- scandium(III) selenide (Sc<sub>2</sub>Se<sub>3</sub>) [Pnma, orthorhombic]: DFT (LDA) (remark: doubtful: it includes the strain energy of another functional's geometry) formation enthalpy -1.7 eV atom⁻¹
- TaPdTe<sub>3</sub>S [P3m1, trigonal]: rev-vdW-DF2 formation enthalpy -0.3 eV atom⁻¹
- FeMn2Pt2Ni4 [Immm]: DFT-r2SCAN (remark: not the ground state; doubtful) formation enthalpy -0.2 eV atom⁻¹
- B<sub>5</sub>N<sub>4</sub>P [I-4, tetragonal]: PBEsol+D3(BJ) (remark: doubtful: it includes the strain energy of another functional's geometry) formation enthalpy -0.9 eV atom⁻¹
- HfVB<sub>4</sub> [Pmma, orthorhombic], (2+2) SL: PET-OMat-S (machine-learned potential) formation enthalpy -0.8 eV atom⁻¹
- hexagonal divanadium nitride: DFT-r2SCAN formation enthalpy -1.1 eV atom⁻¹; vs measured: formation enthalpy -264.5 kJ/mol (298 K)
- potassium dichloroiodate (KICl<sub>2</sub>) [P6<sub>3</sub>/mmc, hexagonal]: DFT-HSE06 formation enthalpy -1.2 eV atom⁻¹
- silicon disulfide (SiS<sub>2</sub>) [Fdd2, orthorhombic]: DFT (LDA) (remark: doubtful: it includes the strain energy of another functional's geometry) formation enthalpy -0.7 eV atom⁻¹; vs measured: SiS2 (Ibam): formation enthalpy -250.6 kJ/mol (298 K)
- TiMnIrNi [Pmmm, orthorhombic]: optB86b-vdW (remark: not the ground state; doubtful: it includes the strain energy of another functional's geometry) formation enthalpy -0.5 eV atom⁻¹
- Al<sub>3</sub>P<sub>2</sub>As [I-4m2, tetragonal]: DFT-PBEsol formation enthalpy -0.5 eV atom⁻¹
- HfAuCuIn [F-43m, cubic]: DFT-r2SCAN formation enthalpy -0.3 eV atom⁻¹
- SrTiPt<sub>2</sub>Sn [I-4m2, tetragonal]: DFT-r2SCAN formation enthalpy -0.9 eV atom⁻¹